{"formula": "cubic Ni", "sg": "Fm-3m, #225", "case": "P_i center, ferromagnetic phase, P2 pressure of 1 bar, in the absence of compound formation", "xc": "r2SCAN on rescaled RPBE geometries", "remark": "not checked against measurements; this functional tends to overestimate metals' moments", "base-10 logarithm of the solid solubility of phosphorus at 100 °C in atoms per matrix atom": -16.9, "base-10 logarithm of the solid solubility of phosphorus at 400 °C in atoms per matrix atom": -11.6, "base-10 logarithm of the solid solubility of phosphorus at 800 °C in atoms per matrix atom": -9.1}